Simulation summary

crystal & space group & functional & remark & transverse speed of sound in a polycrystal [km/s] & elastic Debye temperature [K] \\
\hline
Sc4FeRu3In4 & #44 & PET-OMat-S (machine-learned potential) & - & 2.555 & 322.1 \\
ScAlTa2O8 & P2/m & PBEsol & - & 3.914 & 582.9 \\
Mn3FeCo2Ni2 & #21 & MEAM (force field) & - & 2.736 & 404.5 \\
Ta4NbBi & Amm2 & SevenNet-l3i5 (machine-learned potential) & doubtful: it relaxed to a cell whose proportions differ from the given one's by over 8% & 1.119 & 141.7 \\
Hg4SeS2Te & #6 & Stillinger-Weber (force field) & - & 1.540 & 170.2 \\
Hf2RuN & #71 & PBEsol & - & 2.505 & 336.1 \\
Cu5NiCo2 & I4/mmm & PET-OMat-S (machine-learned potential) & - & 2.498 & 370.3 \\
SnGe3Si2N8 & #160 & PBEsol & - & 5.019 & 770.7 \\
MgSnPAs & I212121 & PBEsol & - & 2.438 & 273.8 \\
Cu2MgSiSeSTe2 & #8 & rVV10+U & - & 2.172 & 247.6 \\
KNa2Au3SbP & #160 & PET-OMAD-S (machine-learned potential) & - & 1.333 & 153.7 \\
YSc2In3S6 & #12 & PBEsol & - & 2.595 & 304.1 \\